Calculated properties

As1 Li1 Sr1 (No. 187)
functional: DFT (PBEsol)
hole effective mass (harmonic mean over directions): 0.502 m_0
VRH shear modulus G: 28.85 GPa
isotropic Young's modulus in the Voigt–Reuss–Hill (VRH) scheme: 70.07 GPa
elastic constant C11: 94.66 GPa
elastic constant C12: 23.91 GPa

C1 I1 La1 N2 (No. 11)
functional: DFT-LDA
remark: doubtful
hole effective mass (harmonic mean over directions): 0.541 m_0

Cs1 S1 Sb1 Te1 (No. 160)
functional: WC
hole effective mass (harmonic mean over directions): 0.561 m_0

Se7 Ta1 Y3 (No. 63)
functional: r2SCAN meta-GGA
remark: doubtful
hole effective mass (harmonic mean over directions): 0.710 m_0

Al4 As1 P1 Sb2 (No. 25)
functional: DFT-LDA
hole effective mass (harmonic mean over directions): 0.231 m_0

Al1 Ga1 S3 (No. 155)
functional: DFT (PBEsol)
hole effective mass (harmonic mean over directions): 0.593 m_0
VRH shear modulus G: 44.09 GPa
isotropic Young's modulus in the Voigt–Reuss–Hill (VRH) scheme: 115.2 GPa
elastic constant C11: 169.7 GPa
elastic constant C12: 77.24 GPa

Al1 Cs2 H5 (No. 123)
functional: mTASK
hole effective mass (harmonic mean over directions): 1.812 m_0

MgAl2Se4 (I-42m)
functional: r2SCAN+D3(BJ)
hole effective mass (harmonic mean over directions): 0.991 m_0
ΔE (vs. P-42m phase): 0.03 meV/atom

Ag2ZnSnS2Se2 (Fmm2)
functional: r2SCAN meta-GGA
remark: doubtful: the gap is so narrow that the bands may be inverted
hole effective mass (harmonic mean over directions): 0.167 m_0

CdZn5S4Te2 (P3m1)
functional: TASK
hole effective mass (harmonic mean over directions): 0.365 m_0

Cd1 Cl1 O2 Sb1 (No. 11)
functional: PBEsol+D3(BJ)
hole effective mass (harmonic mean over directions): 1.115 m_0

Rb4AuBr3 (Cmmm)
functional: r2SCAN meta-GGA
remark: doubtful
hole effective mass (harmonic mean over directions): 3.539 m_0

Li2ZnGeTe2Se2 (P1)
functional: vdW-DF-C09
hole effective mass (harmonic mean over directions): 0.342 m_0

Br3 Cl1 Na2 Pd1 (No. 38)
functional: r2SCAN+SOC
remark: doubtful
hole effective mass (harmonic mean over directions): 2.313 m_0

As1 In7 P6 (No. 160)
functional: MGGAC
hole effective mass (harmonic mean over directions): 0.293 m_0

Be2 S1 Se1 (No. 65)
functional: WC
hole effective mass (harmonic mean over directions): 0.584 m_0
VRH shear modulus G: 39.58 GPa
isotropic Young's modulus in the Voigt–Reuss–Hill (VRH) scheme: 102.0 GPa
maximum phonon frequency at Γ (simulation cell): 592.0 1/cm
energy of mixing ΔE_mix (reference states: BeS and BeSe, both in space group P42/mnm): 6.544 meV/atom
Poisson's ratio (Hill): 0.288